{"compound": "SrLaAsS", "space_group": "No. 160", "method": "r2SCAN+rVV10", "average Sr Bader charge [e]": 1.47, "average La Bader charge [e]": 1.76, "average As Bader charge [e]": -1.77, "average S Bader charge [e]": -1.46}
{"compound": "NbFeRhPt", "space_group": "No. 47", "method": "r²SCAN", "average Nb Bader charge [e]": 1.40, "average Fe Bader charge [e]": 0.35, "average Rh Bader charge [e]": -0.63, "average Pt Bader charge [e]": -1.13}